Within DFT (PBEsol), diffusion of the interstitial C along the Σ5 (310)[001] symmetric tilt grain boundary in CsCl-type RuAl (remark: not checked against measurements) is found to have an E<sub>segr</sub> vs the same defect in bulk RuAl (<0 = bound) of -0.86 eV.